Calculated properties

Compound & Space group & Case & measured & Functional & Remark & Result \\
\hline
Co & R-3m & (0001) surface, 6.7 Å film & bulk Co (P63/mmc): band gap = 0 eV (a metal, no gap) & PBEsol+DMFT & - & calculated energy gap 0.00 eV \\
La$_2$Al$_2$Ge & No. 63 & - & - & DFT (r2SCAN) & - & near-Fermi-level density of states (DOS, window half-width ≈ 0.4 eV) 0.599 states/eV per atom \\
K3H2F & Immm & - & - & vdW-DF-cx & - & calculated widest band gap in the vicinity of the Fermi level 3.868 eV; calculated ε(lowest unoccupied) − ε(highest occupied) 3.868 eV \\
Ag$_2$In$_5$Sn & No. 8 & - & - & optPBE-vdW & - & near-Fermi-level density of states (DOS, window half-width ≈ 0.2 eV) 0.393 states/eV per atom \\
LaPt$_2$Zn$_4$ & No. 136 & - & - & hybrid DFT (HSE06) & - & near-Fermi-level density of states (DOS, window half-width ≈ 0.4 eV) 0.319 states/eV per atom \\
Ba$_2$Pt$_3$PdZn$_4$ & No. 115 & - & - & DFT (r2SCAN) & - & a-axis lattice constant 4.454 Å; c-axis lattice parameter 10.43 Å \\
La$_2$LuScO$_6$ & No. 187 & - & - & SevenNet-0 (machine-learned potential) & - & C$_{44}$ 65.87 GPa; Poisson's ratio (Voigt–Reuss–Hill average) 0.324; v$_L$ (polycrystal) 5.843 km/s; shear sound speed (polycrystalline) 2.984 km/s; Θ$_D$ (elastic) 396.6 K \\
LaAuSb & P63/mmc & Bi substituting for Sb, 1 in 12 & - & PET-OMat-S (machine-learned potential) & - & substitutional energy 0.52 eV \\
CoCu$_5$Sn$_6$ & No. 148 & substitutional Li impurity at the Cu site (site 1 of 3), 1 of 20 replaced & - & DFT-PBEsol & - & near-Fermi-level density of states (DOS, window half-width ≈ 0.4 eV) 0.458 states/eV per atom \\
V$_2$PdAgS$_4$ & No. 164 & - & - & DFT-PBEsol & without LO-TO splitting & highest optical phonon frequency at Γ 532 cm^-1 \\
RbAuBr4 & P21/c & (001) surface, 8.7 Å film & - & hybrid DFT (HSE06) & - & electron affinity 4.93 eV \\
CuZnRhO$_4$ & No. 74 & - & - & DFT (r2SCAN) & - & near-Fermi-level density of states (DOS, window half-width ≈ 0.4 eV) 0.596 states/eV per atom \\
MnRu5Al4 & P4/mmm & (110) surface, 8.4 Å film & - & PET-OMat-S (machine-learned potential) & - & surface formation energy 2.18 J/m² \\
Ba$_2$Ga$_3$Al & No. 69 & substitutional K impurity at the Ba site (next to 4 Al and 8 Ga), 1 of 8 replaced & - & DFT (r2SCAN) & - & a-axis lattice constant 8.830 Å; unit-cell parameter b 10.43 Å; c-axis lattice parameter 15.32 Å; mean dopant-site bond length (CN = 12) 3.673 Å; volume change per atom -0.250 % \\
Pd$_3$Tl$_2$S$_2$ & No. 166 & - & - & DFT (LDA) & - & calculated energy gap 0.00 eV \\
Hf$_2$PdNi$_3$Al$_2$ & No. 115 & neutral Ni-on-Hf antisite, 32 atoms per supercell, pure elements as reference & - & hybrid DFT (HSE06) & doubtful: it includes the strain energy of another functional's geometry & ΔE$_f$ 1.81 eV \\